First-principles data

Q: What does r2SCAN+rVV10 give for 4-layer GaS with AbbA BccB CaaC AccA stacking (stacking listed bottom to top, anions in uppercase) (remark: not checked against measurements)?
A: The VBM relative to the vacuum level above (at 0.07 of the way from Γ to K) is -5.977 eV, the wavefunction weight on layer 1 from the bottom at the valence band edge Ev is 13 %, the wavefunction weight on layer 2 from the bottom at the valence band edge Ev is 37 %, the wavefunction weight on layer 3 from the bottom at the valence band edge Ev is 37 %, the wavefunction weight on layer 4 from the bottom at the valence band edge Ev is 13 % and the CBM energy at the M point referenced to the top-surface vacuum level is -3.901 eV.

Task: estimate the r²SCAN result for Bi at the Mo(110)/bcc Ta(110) coincidence interface (interfacial solute density of one atom per 0.63 nm², 9:8 surface cells in coincidence at 19.5°, tantalum layer strained by 1.1% and 1.1%) (remark: this method missed its lab check; an idealized interface, with no sites tried inside the Ta; an atom of the conductor has entered the other material).
Answer: Rice-Wang change in cleavage work per impurity atom (negative when embrittling), impurity left on the Ta side of the cleaved interface -4.88 eV and change in ideal work of separation per area, solute remaining on the Ta surface -1.24 J/m²

Task: estimate the harmonic transition-state theory on RPBE//rev-vdW-DF2 result for the reaction Ru(C6H6)(tmm)* → Ru(cyclo[CCHCHCHCHCH])(tmm)* + H* on Ru(0001) precovered with 7.5 CO per nm² (1.59 nm² cell, tmm: trimethylenemethane) (remark: may be too fast, as any rise to the separated fragments isn't counted; the reactant is unbound in this method, so this means little).
Answer: log10 of the forward rate constant in s⁻¹ at 200 °C 7.0, log10 of the forward rate constant in s⁻¹ at 300 °C 8.0 and log10 of the forward rate constant in s⁻¹ at 400 °C 8.8

Task: estimate the r2SCAN+rVV10 result for the reaction Mg-O + H2 → Mg-H + H-O of one molecule with one Mg-O bond in MgSiO₃ in non-crystalline form (at one 1.91 Å bond picked for a low transition state, with the attacked Mg bonded to 5 O, and the leaving O to 1 Si and 2 Mg at angles of 88° and 170° to the bond, before the molecule comes) (remark: a learned potential made the glass).
Answer: partial charge of the attacked magnesium from Bader analysis 1.72 e and Bader charge q(O) of the leaving atom -1.64 e

Task: estimate the HISS result for a vacancy on the Ga site near the interface of Al₂O₃ and As-terminated In₀.₅Ga₀.₅As (001) (2.4 Å into the In0.5Ga0.5As from interface 1, the upper As-terminated (001) face of In0.5Ga0.5As against Al2O3, at a site bonded to 4 As, Fermi level at the VBM of In0.5Ga0.5As, against α-Ga) (remark: one site in one model; includes a wider rearrangement of the stack; not converged with the cell's size; a hybrid's energy for a metal is a doubtful reference; not checked against measurements).
Answer: formation energy of the -1 charge state 2.32 eV and formation energy of the -3 charge state 4.20 eV

Task: estimate the HSE06 result for the Be_Ga-Mn_Ga complex in GaN (charge -1, spin 2, about Cs symmetry, nucleus: Ga with 4 N at 1.95 to 1.96 Å, 3.18 Å from the atom with the most spin).
Answer: ⁶⁹Ga quadrupole coupling constant 2.85 MHz, ηQ 0.48, site spin magnetisation (Voronoi-cell integration) 0.002 electrons, s-orbital spin population in the atom's PAW sphere 0.002 electrons, spin-up minus spin-down p occupation in the atom's PAW sphere 0.001 electrons and d-projected spin magnetization within the atom's PAW sphere -0.001 electrons

Task: estimate the ωB97M-V/C-PCM//B3LYP-D4 result for the aqueous-phase reaction Si(CH₂CH₂CF₃)(OH)₂-OSiH₃ + HF breaking the Si-O bond (cluster model of a low-k film or silane monolayer) (1 M etchant, 3 more waters treated explicitly, associative channel) (remark: this method missed its lab check; in ωB97M-V/SMD it lies below a neighboring minimum, so is no barrier from that side).
Answer: ΔG‡(TS2, H transfer) measured from the separated reactants at 25 °C 53.7 kJ/mol and relative Gibbs energy of TS3 (Si-O scission, 25 °C, separated reactants = 0) 46.4 kJ/mol

Task: estimate the r2SCAN+rVV10 result for the reaction O-Zr(C5H5)(NMe2)2* + OH → O-Zr(C5H5)(NMe2)(OH)* + NMe2 (ligand's substitution by a radical; following O-H* + ZrCp(NMe2)3 → O-Zr(C5H5)(NMe2)2* + HNMe2; the grafted Zr is bonded to two O of the surface) on monoclinic ZrO₂(1̄11) with a bridging hydroxyl coverage of 4.5 OH/nm² (lateral cell area of 1.33 nm²).
Answer: zero-point energy correction to the reaction energy from the separated reactants to the separated products -0.02 eV

Task: estimate the harmonic transition-state theory on r2SCAN+rVV10//rev-vdW-DF2 result for the elementary step SiH₄(ad) → SiH₃(ad) + H(ad) on acac-modified Ir(211) (ligand density 1.6 nm⁻²) (1.82 nm² cell, acac: acetylacetonate) (remark: the same calculation in rev-vdW-DF2 missed its lab check on clean surfaces' barriers; a bond is so stretched that an adsorbate may be little more than its pieces; the layer rearranges into a higher form than its reference, and a lower one may exist; an adsorbed state may be short-lived; the layer has a lower arrangement that the search missed; counts from the reactant's rearranged layer; the search may have missed a lower arrangement of the layer; the saddle is mainly another motion than the bond's breaking; further bonds break past the saddle).
Answer: log10 kb (s⁻¹ per site, unit coverages) at 300 °C -17.4

Q: What does HSE06//r2SCAN+rVV10 give for a lone Al adatom on biaxially stretched single-layer WS₂ (1.5% tensile strain) (remark: the same calculation in r2SCAN+rVV10 missed its lab check on barriers; the program warned about an electronic state; may depend on the cell and k-mesh)?
A: The Ea for hopping along the fast-diffusion direction is 0.263 eV.

Q: What does rev-vdW-DF2 give for the reaction Ru(C6H6)(chd)(g) + AlH3(N(CH3)3)(g) → RuAl(s) + C6H6(g) + 3/4 N(CH3)3(g) + 13/4 C2H4(g) + 1/4 HCN(g) (chd: 1,3-cyclohexadiene) (remark: this method missed its lab check, putting depositions too far uphill)?
A: The electronic reaction energy ΔEr is -0.84 eV, the reaction Gibbs energy at 200 °C with all gaseous species at partial pressures of 1 bar is -3.38 eV, the reaction Gibbs energy at 300 °C with all gaseous species at partial pressures of 1 bar is -3.90 eV and the reaction Gibbs energy at 400 °C with all gaseous species at partial pressures of 1 bar is -4.42 eV.

Task: estimate the PW6B95-D3(BJ)//ωB97X-D3(BJ) result for the gas-phase abstraction Ti(CH3)Cl3 + H → Ti(CH2)Cl3 + H2 (remark: the same calculation in ωB97M-V missed its lab check on activation energies).
Answer: 298 K activation enthalpy for the doublet channel measured from the separated-reactant asymptote 19.9 kJ/mol

Task: estimate the PBEsol ΔSCF on r2SCAN geometries result for Al on Y's site next to Ge on Y's site in cubic Y2O3 (Ia-3) (charge -1, on the Y site with 6 O at 2.25 to 2.33 Å and the Y site with 6 O at 2.28 Å, atom: O with 1 Al at 1.80 Å and 2 Y at 2.28 to 2.40 Å, 1.8 Å from the defect) (remark: such values missed their lab check).
Answer: O 1s BE shift vs. pristine crystal -0.73 eV

Q: What does PBEsol on rescaled r2SCAN geometries give for a pair of Mn atoms, each substituting for Mo, in Mo (Im3̄m) (supercell, N_sites = 108) (remark: not checked against measurements; the functionals find different magnetic states; only an order of magnitude, with no vibrational entropy)?
A: The common logarithm of the equilibrium pair formation constant at 100 °C (pairs over the product of unbound solutes, each normalised per host atom, at infinite dilution) is 2.0 and the common logarithm of the equilibrium pair formation constant at 400 °C (pairs over the product of unbound solutes, each normalised per host atom, at infinite dilution) is 1.4.

Q: What does CCSD(T) with measured sublimation enthalpies and rev-vdW-DF2's formation energy of the solid give for the reaction MoI₄(g) + 4 SiH₄(g) → MoSi₂(s) + 2 SiI₂(g) + 8 H₂(g), per MoI₄ consumed?
A: The ΔHr at 298 K is -1.64 eV.

Q: What does LAK on r2SCAN geometries give for B-site-doped BP (F-43m) with 6.7×10²⁰ Sn atoms per cm³ (1.56% of that sublattice) (neutral dopants in a periodic supercell, undoped r2SCAN lattice parameters, without SOC) (remark: not checked against measurements)?
A: The rigid-band Fermi level above the CBM of the pristine host at the same electron density is 0.188 eV and the D(EF) for rigid bands of the pure host at matched electron density is 5.4e+21 per eV per cm³.

Q: What does PW6B95-D3(BJ)//ωB97X-D3(BJ) give for the gas-phase abstraction reaction Rh(C5H4C2H5)(CO)2 + OH → Rh(cyclo[C(CH₂CH₂)CHCHCHCH])(CO)₂ + H₂O (remark: the same calculation in ωB97M-V missed its lab check on activation energies)?
A: The 298 K activation enthalpy for the doublet channel measured from the separated-reactant asymptote is -14.8 kJ/mol.

Q: What does DD-r2SCAN give for a P_Se center in 2H-WSe₂ (total magnetization (μB): 1 for q = 0, 0 for q = -1) (remark: depends on the cell's size; from an extrapolated curve; such barriers missed their lab check, and real ones can be far lower)?
A: The classical activation energy for hole capture at charge -1, from the CC diagram is 0.43 eV.

Task: estimate the HSE06 result for the Mg_Ga-O_P complex in GaP (charge -1, spin 1/2, about Cs symmetry, nucleus: P with 4 Ga at 2.35 to 2.36 Å, 5.95 Å from the atom with the most spin, mean of 2 alike) (remark: the isotropic part lacks core polarization).
Answer: smallest-magnitude principal value of the ³¹P hyperfine tensor 57.7 MHz, ³¹P principal hyperfine coupling constant (intermediate in magnitude) 59.0 MHz and largest-magnitude eigenvalue of A(³¹P) 75.2 MHz

Q: What does r2SCAN with semicore states give for an O atom (bonded to 3 In at 2.04 to 2.18 Å) in am-In₂O₃ (sample 7, generated by quenching, no defect introduced) (remark: such values missed their lab check; a learned potential made the glass)?
A: The ¹⁷O quadrupole coupling C_Q (eQV_zz/h) is 4.31 MHz.

Task: estimate the optB86b-vdW on r2SCAN geometries result for vacancy-mediated migration of Sc in PtAl₂ (Fm3̄m) (substituting for Al, as a complex with a vacant Al site) (remark: the same calculation in r2SCAN missed its lab check).
Answer: activation energy for diffusion with a frozen-in vacancy concentration 0.75 eV

Task: estimate the HSE06 result for a Rh_Mg center in MgO (charge -1, spin 1, about Oh symmetry, nucleus: O with 5 Mg at 1.97 to 2.09 Å and 1 Rh at 2.28 Å, 2.28 Å from the atom with the most spin, mean of 6 alike).
Answer: a_iso(¹⁷O) -29.8 MHz, uniaxial hyperfine constant b of the oxygen-17 nucleus (A∥ = a + 2b) -5.30 MHz, ¹⁷O quadrupolar coupling constant CQ -0.94 MHz, ηQ 0.00, site spin magnetisation (Voronoi-cell integration) 0.058 electrons and s-orbital spin population in the atom's PAW sphere 0.007 electrons

Q: What does HSE06 give for C_O with added H near the a-SiO₂/a-InGaZnO₄ interface (1.7 angstroms inside the InGaZnO₄ (amorphous) from interface 1) (remark: one site in one model; the passivant doesn't stay bonded at the defect; its depth differs with its charge)?
A: The spin-only total magnetic moment of the supercell, charge state 0 is 1 μB and the highest Hirshfeld atomic spin density, on C, q = 0 is 0.64 μB.

Q: What does B3LYP-D4/C-PCM with no outer waters give for the [Co(C₆H₅N₃)₂(H₂O)₄]²⁺ complex in water (octahedral, quartet, ligand bound by 2 ring N, protonated at ring N ×2; ligand, in any protonation state: benzotriazole)?
A: The highest harmonic vibrational frequency is 3829 cm^-1.